## isolated Ag atom on defective free-standing ML 1T-HfS₂ (one V_S, upper S sublayer)
HSE06+rVV10 on r2SCAN+rVV10 geometries results
remark: the same calculation in r2SCAN+rVV10 missed its lab check
binding energy (at its deepest site, against the free atom, positive if bound): 3.15 eV
energy relative to the free atom (at the transition state for passing through): 0.21 eV
energy relative to an adatom on the pristine sheet (at its deepest site): -1.82 eV
energy relative to an adatom on the pristine sheet (at the transition state for passing through): 1.55 eV